First-principles data

| Compound | Symmetry | Case | Method | Remark | Result |
|---|---|---|---|---|---|
| HfZr3Co4Ni4In4 | P-43m, no. 215 | - | DFT-HSE06 | - | mean density of states in a window of roughly ±0.4 eV centred on EF 0.146 states/eV per atom; spin polarisation of the electronic states near the Fermi level 81.62 %; maximum local spin moment 1.789 Bohr magnetons |
| rhombohedral B13C2 | - | - | SCAN+rVV10 | - | mean density of states in a window of roughly ±0.4 eV centred on EF 0.226 states/eV per atom |
| Ru4CoCu3Al8 | Amm2, no. 38 | - | optPBE-vdW | - | mean density of states in a window of roughly ±0.4 eV centred on EF 0.421 states/eV per atom |
| ScPdSb2 | P4/nmm | - | DFT-HSE06 | - | mean density of states in a window of roughly ±0.4 eV centred on EF 0.463 states/eV per atom |
| V2GeO6 | C2/m, no. 12 | AFM, alternating (010) planes | DFT-PBEsol | - | mean density of states in a window of roughly ±0.4 eV centred on EF 0.576 states/eV per atom; maximum local spin moment 0.739 Bohr magnetons; ΔE with respect to the FM-initialized state 25.87 meV per V atom |
| Zr6FeZn5 | Immm | - | DFT-HSE06 | - | mean density of states in a window of roughly ±0.4 eV centred on EF 0.496 states/eV per atom; spin polarisation of the electronic states near the Fermi level 40.22 %; maximum local spin moment 2.426 Bohr magnetons |
| Zr2TiTaS8 | P-3m1, no. 164 | in the unit cell of Zr2TiVS8 | rev-vdW-DF2 | - | mean density of states in a window of roughly ±0.4 eV centred on EF 0.308 states/eV per atom |
| Ni2Au4Cu3Sn3 | P3m1, no. 156 | - | DFT (LDA) | doubtful: the cells may differ in a second way, such as a distortion that only some of them made, so their differences needn't come from the stated change | mean density of states in a window of roughly ±0.4 eV centred on EF 0.464 states/eV per atom |
| In6AlP3As4 | R3m, no. 160 | at 3 GPa | DFT-PBEsol | - | mean density of states in a window of roughly ±0.4 eV centred on EF 0.419 states/eV per atom |
| TaNbWMo | Cmmm | - | DFT-r2SCAN | - | mean density of states in a window of roughly ±0.4 eV centred on EF 0.726 states/eV per atom; ΔE vs. P4mm order 0.664 meV atom⁻¹ |
| HgScAu | Cmcm, no. 63 | - | LAK | - | mean density of states in a window of roughly ±0.4 eV centred on EF 0.525 states/eV per atom |
| In7NAs3Bi3 | R3m, no. 160 | in the unit cell of In7NAs3Sb3 | DFT-PBEsol | - | mean density of states in a window of roughly ±0.4 eV centred on EF 0.172 states/eV per atom |